Computed values

DD-PBE0 on HSE06 geometries run on diamond cubic Si [Fd-3m], chromium interstitial (Cr_i), charge +1, spin 5/2, about Td symmetry, nucleus: Si with 4 Si at 2.33 to 2.42 Å and 1 Cr at 2.47 Å, 2.47 Å from the atom with the most spin, mean of 4 alike finished: Voronoi spin population of the atom = 0.110 electrons